Calculated properties

PBEsol gives the band of the symmetric C-H stretch of CH3 bonded to C (one mode per cell) at the reacting site after the step O-SiMe3* + ZnEt2 → O-ZnEt* + SiMe3Et (earlier: SiMe3(NMe2) binds at O-H and loses NMe2 as HNMe2) on (101) surface of α-cristobalite SiO2 with 4.9 Q³ silanols/nm² (lateral cell size 1.6 nm²) (remark: such values missed their lab check in r2SCAN+rVV10; the product may have lower forms) a harmonic frequency of 2939 cm-1.